Simulation summary

TM run on V5Si in Cmmm finished: calculated bandgap energy = 0.00 eV
PBEsol run on As4 Ga1 In4 P1 in R3m, no. 160, (0001)-plane biaxial strain: +4.5%, cell clamped out of plane (remark: doubtful: the gap is so narrow that the bands may be crossed or inverted) finished: calculated bandgap energy = 0.03 eV
revTPSS run on D022 NbPd₃ in I4/mmm, no. 139, +1.8% shear deformation between [110] and [001] finished: calculated bandgap energy = 0.00 eV
HISS run on Be2Hg2Se3S in Pm finished: calculated bandgap energy = 1.79 eV
LDA run on AuAgF6 in R-3 finished: calculated bandgap energy = 0.66 eV
HSE06 run on Sc3Tl2InTe6 in C2/m finished: calculated bandgap energy = 0.42 eV
HSE06 run on Al6 Nb2 Ni3 Rh1 in I4mm, no. 107, external pressure of 10 GPa finished: calculated bandgap energy = 0.00 eV
r²SCAN run on As1 C1 Nb1 Ti1 in P6̄m2, no. 187 finished: calculated bandgap energy = 0.00 eV
HSE12s run on CaIr2SiPb in I4mm finished: calculated bandgap energy = 0.00 eV
r²SCAN run on CsTlCu2Br3Cl in P1 finished: calculated bandgap energy = 2.84 eV
LDA (VWN) run on Al3 As2 P1 in P3m1, no. 156, external pressure of 6 GPa finished: calculated bandgap energy = 1.16 eV
r²SCAN run on thallous selenide in P3̄m1, no. 164 finished: calculated bandgap energy = 0.00 eV